When SiO2 (phase not stated) is measured, the mean surface energy is 0.3 J/m². r²SCAN gives the (001) surface of monoclinic tridymite (SiO2) (space group Cc) (remark: may be polar) a surface energy γ of 1.94 J/m^2.

r²SCAN predicts that HfWO4(100) (space group Cmmm, #65) has a surface energy γ of 1.44 J/m^2.

r²SCAN+rVV10 predicts that the (001) surface of Hg2InBi5 (space group Cm) has a surface energy γ of 0.47 J/m^2.

GGA-PBEsol gives Ti3IrN(031) (space group Imma, #74) a surface energy γ of 2.51 J/m^2.

r²SCAN+rVV10 predicts that the (011) surface of Sc2Ge2O7 (space group P21/m) has a surface energy γ of 1.21 J/m^2.

r²SCAN gives cubic PdSe2(100) a surface energy γ of 0.26 J/m^2.

r²SCAN predicts that the (010) surface of LaSc15Mo8O48 (space group Fmm2) has a surface energy γ of 0.82 J/m^2.

r²SCAN gives ScNi3(111) (space group Pm-3m, #221) a surface energy γ of 2.02 J/m^2.

r²SCAN predicts that the (001) surface of AgMg2InSe4 (space group Cm) has a surface energy γ of 0.42 J/m^2.

r²SCAN gives the (311) surface of Y2MgTe4 (space group Fd-3m) a surface energy γ of 0.53 J/m^2.

r²SCAN predicts that TaFeSi2(015) (space group Immm, #71) has a surface energy γ of 2.31 J/m^2.

r²SCAN+rVV10 gives Ag2PbHgTe3S(22-1) (space group Cm, #8) a surface energy γ of 0.35 J/m^2.

r²SCAN gives NaGaSiO4(0001) (space group P63, #173) (remark: may be polar) a surface energy γ of 1.44 J/m^2.

r²SCAN gives CrCoP(112) (space group Pnma, #62) a surface energy γ of 1.77 J/m^2.

r²SCAN+rVV10 predicts that monoclinic RbTaO3(110) (space group C2/m, #12) has a surface energy γ of 0.68 J/m^2.

r²SCAN gives CdZn2Te3(312) (space group Imm2, #44) a surface energy γ of 0.29 J/m^2.